FeTi3 (space group Cmcm, No. 63) / SG4 / D(E) averaged from about 0.4 eV below to about 0.4 eV above EF: 1.331 states/eV per atom